DFT results

* LaPt2Ga intermetallic (space group Pnma): HSE06 hybrid DFT density of states N(E) averaged over approximately EF ± 0.4 eV 0.415 states/eV per atom
* InGaS2Se (space group Cm), (010) surface plane, 3.8 Å film: TM calculated smallest valence-to-conduction band gap at the same k-point 2.636 eV
* Mg2Pt2ZnIn intermetallic (space group P-4m2): DFT (PBEsol) bulk elastic modulus 91 GPa
* La2Mo2O7 (lanthanum molybdenum oxide) (space group I41/amd), point defect Cl_O (next to 2 Mo), 1 in 28: HISS net spin magnetic moment per cell 17 μB, highest spin magnetic moment among all atomic sites 1.632 μB
* Hf3TiS8 (hafnium titanium sulfide) (space group P2), point defect Sn_Hf (site 2 of 3), 1 in 6: PET-OMat-S (machine-learned potential) ΔE_sub 3.81 eV
* YCuAl2 intermetallic (space group C2/m), neutral point defect V_Cu (site 1 of 2), 36-atom cell: r2SCAN meta-GGA average nearest-neighbor outward relaxation at the defect site 0.031 Å, maximum host-atom displacement 0.035 Å
* TiSi2C3 (space group P3m1), (11-20) surface, 9.4 Å film: r2SCAN meta-GGA calculated electronic band gap 0.93 eV
* γ-GaSe (space group R3m), Sc substituting for Ga (site 2 of 2), 1 in 14: PET-OMat-S+D3(BJ) (machine-learned potential) (remark: doubtful: this method may have relaxed the cell to another structure than the given one) ΔE_sub -0.88 eV
* CaY2In9 intermetallic (space group P4/mmm), point defect Sn_In (site 1 of 4), 1 in 18: DFT (PBEsol) density of states N(E) averaged over approximately EF ± 0.4 eV 0.457 states/eV per atom
* ScInSe2 (space group R3m), (11-20) surface, 5.7 Å film: HSE06 hybrid DFT surface energy 0.51 J m-2
* Ca2Pd2Cu intermetallic (space group Immm): HSE06 hybrid DFT density of states N(E) averaged over approximately EF ± 0.2 eV 0.263 states/eV per atom
* Al12Si (aluminum silicide) (space group Im-3): HSE06 hybrid DFT (remark: doubtful: it includes the strain energy of another functional's geometry) formation energy per atom 0.12 eV per atom